Re_3 cluster on the clean RuO₂(110) surface, lowest-energy isomer located, incl. any surface reaction | PBEsol (remark: it reacts with the surface, and a lower structure may well be missing; the slab's magnetism may be an artefact) | shortest Re-Re distance within the cluster 2.41 Å | shortest distance to a surface O atom 1.77 Å | net Bader charge on the cluster 3.59 e | net Hirshfeld spin moment on the cluster 0.0 μB | adhesion energy against the free cluster frozen in this shape (positive if bound) 17.61 eV
a 5-atom Re cluster on bare MgO(100), lowest heaped or upright form | r2SCAN+rVV10 | shortest Re-Re distance within the cluster 2.19 Å | shortest distance to a surface O atom 2.03 Å | net Bader charge on the cluster -0.50 e | net Hirshfeld spin moment on the cluster 2.3 μB | adhesion energy against the free cluster frozen in this shape (positive if bound) 5.67 eV
3-atom Re nanocluster on the Si(100)-(2×1) surface whose dimer atoms are each terminated by one H, lowest-energy isomer located, incl. any surface reaction | r2SCAN+rVV10 (remark: may include a change of the surface itself; an atom lies within the surface; it reacts with the surface, and a lower structure may well be missing) | shortest Re-Re distance within the cluster 2.91 Å | shortest distance to a surface H atom 1.69 Å | net Hirshfeld spin moment on the cluster 0.6 μB | adhesion energy against the free cluster frozen in this shape (positive if bound) 14.27 eV
Re_4 cluster on the clean GaAs(110) surface, lowest in energy among the heaped or upright isomers | r2SCAN+rVV10 (remark: may include a change of the surface itself; an atom lies within the surface) | shortest Re-Re distance within the cluster 2.33 Å | shortest distance to a surface As atom 2.54 Å | net Bader charge on the cluster 0.59 e | net Hirshfeld spin moment on the cluster 1.8 μB | adhesion energy against the free cluster frozen in this shape (positive if bound) 9.01 eV